Simulation summary

At the PBEsol with the coupling to phonons level, LaBi2 (space group C2/m, No. 12) shows an electronic specific heat coefficient γ of 4.23 mJ/(mol K²).
According to PBEsol with the coupling to phonons, Ti5ON4 (space group I4/m, No. 87) has an electronic specific heat coefficient γ of 13.57 mJ/(mol K²).
According to PBEsol with the coupling to phonons, NaLiC12 (space group Immm, No. 71) has an electronic specific heat coefficient γ of 8.64 mJ/(mol K²).
According to PBEsol with the coupling to phonons, V2RuSi (space group Ama2, No. 40) has an electronic specific heat coefficient γ of 7.25 mJ/(mol K²).
At the PBEsol with the coupling to phonons level, ScZr2N3 (space group P-3m1, No. 164) shows an electronic specific heat coefficient γ of 5.79 mJ/(mol K²).
According to PBEsol with the coupling to phonons, Ti2Pt15Sn3 (space group R-3m) has an electronic specific heat coefficient γ of 14.89 mJ/(mol K²).
At the PBEsol with the coupling to phonons level, AgSbTe3 (space group R3m, No. 160) shows an electronic specific heat coefficient γ of 12.43 mJ/(mol K²).
At the PBEsol with the coupling to phonons level, Zn2GaAl2 (space group I4/mmm, No. 139) shows an electronic specific heat coefficient γ of 6.21 mJ/(mol K²).
According to PBEsol with the coupling to phonons, ScZrTc4 (space group P63mc) has an electronic specific heat coefficient γ of 28.13 mJ/(mol K²).
At the PBEsol with the coupling to phonons level, Co3BeSi4 (space group C2/m, No. 12) shows an electronic specific heat coefficient γ of 13.60 mJ/(mol K²).
At the PBEsol with the coupling to phonons level, NaBi3 (space group Pm-3m, No. 221) shows an electronic specific heat coefficient γ of 14.29 mJ/(mol K²).
At the PBEsol with the coupling to phonons level, LiC5 (space group Cmmm, No. 65) shows an electronic specific heat coefficient γ of 3.08 mJ/(mol K²).
At the PBEsol with the coupling to phonons level, Zr2Nb4In (space group I4/mmm, No. 139) shows an electronic specific heat coefficient γ of 39.27 mJ/(mol K²).
According to PBEsol with the coupling to phonons, TiVTc2 (space group Fm-3m, No. 225) has an electronic specific heat coefficient γ of 9.72 mJ/(mol K²).
According to PBEsol with the coupling to phonons, In3S4 (space group C2/m, No. 12) has an electronic specific heat coefficient γ of 4.07 mJ/(mol K²).
According to PBEsol with the coupling to phonons, CoNi3P8 (space group R-3, No. 148) has an electronic specific heat coefficient γ of 11.13 mJ/(mol K²).
At the PBEsol with the coupling to phonons level, TaMo2S6 (space group P63/mcm, No. 193) shows an electronic specific heat coefficient γ of 11.24 mJ/(mol K²).
At the PBEsol with the coupling to phonons level, TiNb2C3 (space group P-3m1, No. 164) shows an electronic specific heat coefficient γ of 7.39 mJ/(mol K²).
According to PBEsol with the coupling to phonons, TiWC2 (space group R-3m) has an electronic specific heat coefficient γ of 5.05 mJ/(mol K²).
At the PBEsol with the coupling to phonons level, Nb4C3N (space group R-3m) shows an electronic specific heat coefficient γ of 13.56 mJ/(mol K²).
According to PBEsol with the coupling to phonons, ZrNb2C3 (space group P-3m1, No. 164) has an electronic specific heat coefficient γ of 6.24 mJ/(mol K²).
According to PBEsol with the coupling to phonons, Y2Co3Al9 (space group Cmcm) has an electronic specific heat coefficient γ of 19.17 mJ/(mol K²).
According to PBEsol with the coupling to phonons, ZrTi3N3 (space group Cm, No. 8) has an electronic specific heat coefficient γ of 10.91 mJ/(mol K²).
At the PBEsol with the coupling to phonons level, V3CoBe3B2 (space group P-62m, No. 189) shows an electronic specific heat coefficient γ of 18.47 mJ/(mol K²).